Computed values

crystal; symmetry; system; theory; remark; formation energy per atom [eV atom⁻¹]
Sc8Te3S; I4mm; -; r2SCAN meta-GGA; -; -0.94
GaFe15Ge4; P4/mmm; -; SevenNet-l3i5 (machine-learned potential); -; -0.19
BiSc2Y2Te3; Cmmm; -; DFT (PBEsol); -; -1.15
Ag5Zn3La2; C2; -; SOGGA; -; -0.17
Ag4Au10ZrHf; Cmmm; -; DFT (PBEsol); -; -0.25
V3Te2; I4/mmm; 2D sheet, 1L nanosheet; rVV10; -; -0.06
Ga2Mo2Hf; P4/mbm; -; vdW-DF3-opt1; doubtful: it includes the strain energy of another functional's geometry; -0.26
Ga2SrTe4; Cccm; -; AM05; doubtful: it includes the strain energy of another functional's geometry; -0.72
Co2RhHf3; Cmmm; -; optPBE-vdW; doubtful: it includes the strain energy of another functional's geometry; -0.55
Ga3AlMg10Ca2; C2; -; BEEF-vdW; doubtful: it includes the strain energy of another functional's geometry; -0.14
PdIrSr4; C2/c; -; DFT (PBEsol); -; -0.24
Ta2Zr2Mg5; Immm; -; DFT (PBEsol); -; 0.12
Mg3InLa2PtLi; Cm; -; DFT (PBEsol); -; -0.41
SnRh3; I4/mmm; -; r2SCAN+rVV10; doubtful: it includes the strain energy of another functional's geometry; -0.29
VTaMgO6; Cm; -; rSCAN; -; -2.89
ZnPtCu3; C2/c; -; r2SCAN meta-GGA; -; -0.20